Task: estimate the DFT-r2SCAN result for YCuSn2 in No. 129.
Answer: bulk modulus B 70 GPa

Q: What does DFT-r2SCAN give for the (012) surface of Li2TeS3 in P21/c?
A: The specific surface energy is 0.22 J/m².

Task: estimate the r²SCAN+rVV10 result for (NH4)2(H3PO4)(SO4) in No. 7.
Answer: calculated density 1.90 g/cc, energy relative to competing phases -2 meV per atom and energy of cohesion 3.99 eV per atom

Task: estimate the DFT-HSE06 result for AgMnF6 in No. 2.
Answer: calculated direct gap E_g^dir 2.40 eV

Task: estimate the diffusion Monte Carlo on cohesion (with LDA's fixed nodes, against r²SCAN) result for monoclinic NaSbS2.
Answer: cohesive energy correction ΔE_coh from diffusion quantum Monte Carlo 0.02 eV per atom

Task: estimate the DFT-r2SCAN result for La2ZnGa3 in No. 69.
Answer: calculated density 6.39 g/cc, energy relative to competing phases 17 meV per atom, energy of cohesion 3.68 eV per atom and DOS at the Fermi level 0.55 per eV per atom

Task: estimate the DFT-r2SCAN result for Tb2BC in No. 12 (remark: 4f moments left out).
Answer: magnetization M 0.00 μ_B/atom

Q: What does r²SCAN, harmonic give for Si(CN2)2 in No. 224?
A: The lowest Γ-point optical phonon frequency (r2SCAN, negative if imaginary) is -65 cm^-1, the r2SCAN frequency of the highest-lying Γ phonon before the LO-TO correction is 2460 cm^-1, the minimum r2SCAN phonon frequency at cell-doubling zone-boundary points (negative if imaginary) is -60 cm^-1, the largest-magnitude imaginary frequency in the r2SCAN phonon spectrum (shown as negative, 0 if none) is -65 cm^-1 and the maximum phonon frequency (r2SCAN) is 2478 cm^-1.

Task: estimate the DFT-r2SCAN result for the (031) surface of Cs2S2 in Immm.
Answer: specific surface energy 0.14 J/m²

Task: estimate the HSE06, with r²SCAN's spin-orbit correction result for BeGeAsP in Cc.
Answer: calculated bandgap of the PV cell absorber 1.33 eV

Task: estimate the DFT-r2SCAN result for CaAl2O4 in No. 14.
Answer: bulk modulus B 90 GPa

Q: What does DFT-HSE06 give for β-KSiH3 in No. 62?
A: The calculated direct gap E_g^dir is 3.14 eV.

Q: What does the relaxation of a second structure type (r²SCAN) give for half-Heusler ZrIrAs in F-43m?
A: The E_g (DFT, ZrBeSi-type) is 0.00 eV.

Task: estimate the DFT-r2SCAN result for V8Cr in I4/mmm.
Answer: elastic shear modulus 41 GPa and modulus of elasticity 112 GPa

Q: What does DFT-HSE06 give for CdZnSi2As4 in I-4?
A: The calculated bandgap energy is 1.66 eV.

Task: estimate the r²SCAN+DMFT at 600 K with a fixed double counting, paramagnetic result for V3GeC in No. 63 (double counting: fixed, bands: r2scan, kelvin: 600).
Answer: PM-state E_gap (DMFT) 0.0 eV and DMFT mass enhancement 1/Z 1.24

Q: What does DFT-r2SCAN give for chalcopyrite CdSiAs2 in I-42d?
A: The relative total energy ΔE in the α-NaFeO2 structure is 272 meV per atom.

Q: What does AFQMC on cohesion (with the RPA's size correction) give for SbSiSe3 in No. 148?
A: The AFQMC atomization energy per atom is 3.44 eV per atom and the fraction of the cohesive energy due to electron correlation is 61 %.

Task: estimate the r²SCAN+U result for Mn3(AsO4)2 in No. 14.
Answer: calculated density 4.28 g/cc and energy relative to competing phases -17 meV per atom

Task: estimate the DFT-r2SCAN result for FeCo2B in No. 62.
Answer: mass of S taken up in step 1 relative to initial sample mass 34.7 %

Q: What does DFT-r2SCAN give for La3NiZn3 in No. 44?
A: The calculated bandgap energy is 0.00 eV.

Task: estimate the DFT-r2SCAN result for Sr6Ni in No. 62.
Answer: maximum magnetic moment on an individual atom 0.13 μB, magnetic polarization J 0.02 T and magnitude of the spin polarisation P at the Fermi energy 7 %

Q: What does DFT-HSE06 give for Ba5OS4 in No. 79?
A: The calculated direct gap E_g^dir is 3.34 eV.

Q: What does r²SCAN+rVV10 give for a (101) slab of B10F12 in No. 88?
A: The ionization potential is 8.39 eV.